Simulation summary

| Compound | Space group | Theory | Result |
|---|---|---|---|
| Mn3O5 | P-1, #2 | r2SCAN+U | shortest Mn–O bond length 1.86 angstrom |
| Nb4TaC5 | Immm, #71 | r²SCAN | shortest Ta–C bond length 2.22 angstrom; shortest Nb–C bond length 2.24 angstrom |
| SnI2O6F2 | P21, #4 | r2SCAN+rVV10 | shortest I–O bond length 1.81 angstrom; shortest Sn–F bond length 1.97 angstrom |
| CaC2O4 | Pmna | r²SCAN | shortest C–O bond length 1.24 angstrom; shortest Ca–O bond length 2.33 angstrom |
| SnTlRbS2 | C2/m, #12 | r2SCAN+rVV10 | shortest Sn–S bond length 2.50 angstrom; shortest Tl–S bond length 2.88 angstrom; shortest Rb–S bond length 3.29 angstrom |
| stannous sulfate | P-1, #2 | r2SCAN+rVV10 | shortest S–O bond length 1.47 angstrom; shortest Sn–O bond length 2.17 angstrom |
| Bi3TeSe6 | P21/m, #11 | r2SCAN+rVV10 | shortest Te–Se bond length 2.56 angstrom; shortest Bi–Se bond length 2.72 angstrom |
| zircon-type lutetium orthovanadate | I41/amd, #141 | r²SCAN | shortest V–O bond length 1.71 angstrom; shortest Lu–O bond length 2.24 angstrom |
| perovskite AlTi3N | - | r²SCAN | shortest Ti–N bond length 2.06 angstrom; shortest Ti–Al bond length 2.91 angstrom |
| Sc3N2 | P-3m1, #164 | r²SCAN | shortest Sc–N bond length 2.18 angstrom |
| perovskite YGaO3 | Pnma | r²SCAN | shortest Ga–O bond length 1.98 angstrom; shortest Y–O bond length 2.24 angstrom |
| kappa-NiMo4Zr9 | - | r²SCAN | shortest Zr–Ni bond length 2.61 angstrom; nearest-neighbour Mo–Mo distance 2.69 angstrom; shortest Zr–Mo bond length 2.93 angstrom |
| CrLaTeO6 | P-31c, #163 | r2SCAN+U | shortest Te–O bond length 1.93 angstrom; shortest Cr–O bond length 1.99 angstrom; shortest La–O bond length 2.45 angstrom |
| ScMn3Ba4O12 | R-3m, #166 | r²SCAN | shortest Mn–O bond length 1.83 angstrom; shortest Sc–O bond length 2.10 angstrom; shortest Ba–O bond length 2.81 angstrom |
| MnP-type zirconium monotelluride | - | r²SCAN | shortest Zr–Te bond length 2.88 angstrom |
| ZnPdCaBa | R3m, #160 | r2SCAN+rVV10 | shortest Pd–Zn bond length 2.55 angstrom; shortest Ca–Zn bond length 3.08 angstrom; shortest Ba–Pd bond length 3.38 angstrom |
| Na2Mg2NiH6 | Pnma | r²SCAN | shortest Ni–H bond length 1.56 angstrom; shortest Mg–H bond length 1.98 angstrom; shortest Na–H bond length 2.28 angstrom |
| GeSb4S7 | P21/m, #11 | r2SCAN+rVV10 | shortest Ge–S bond length 2.42 angstrom; shortest Sb–S bond length 2.46 angstrom |
| Cu2GdO4 | C2/c, #15 | r²SCAN | shortest Cu–O bond length 1.84 angstrom; shortest Gd–O bond length 2.40 angstrom |
| cubic antiperovskite Ca3PN | - | r²SCAN | shortest Ca–N bond length 2.35 angstrom; shortest Ca–P bond length 3.32 angstrom |
| CoFeCa2B2 | P-4m2, #115 | r2SCAN+rVV10 | shortest Co–B bond length 1.97 angstrom; shortest Fe–B bond length 1.97 angstrom; shortest Ca–Fe bond length 2.94 angstrom |
| RhSbTe4 | P2/m, #10 | r2SCAN+rVV10 | shortest Rh–Te bond length 2.68 angstrom; shortest Sb–Te bond length 2.98 angstrom |
| Bi2Yb | Cmcm, #63 | r2SCAN+rVV10 | nearest-neighbour Bi–Bi distance 3.20 angstrom; shortest Yb–Bi bond length 3.28 angstrom |
| SnGeAsP | P3m1, #156 | r2SCAN+rVV10 | shortest Sn–P bond length 2.51 angstrom; shortest Ge–P bond length 2.52 angstrom; shortest Sn–As bond length 2.62 angstrom |